Simulation summary

* barium zinc chloride (BaZnCl₄) (space group Pbcn, orthorhombic), neutral Cl self-interstitial (Clᵢ), 24-atom cell: HSE calculated largest eigenvalue gap in the neighborhood of the Fermi level 3.548 eV, calculated occupied-unoccupied gap 2.118 eV, total spin moment per cell 1 μ_B, maximum local spin moment 0.593 μ_B